Computed values

Nb14SnTa (space group P4/mmm) / r²SCAN (remark: metallic, and in good metals electrons carry most of the heat) / B/G 4.42 / speed of longitudinal sound waves 4.96 km/s / transverse acoustic velocity 2.07 km/s / v_m 2.34 km/s / Debye temperature θ_D 265 K / minimum lattice thermal conductivity κ_min 0.73 W m⁻¹ K⁻¹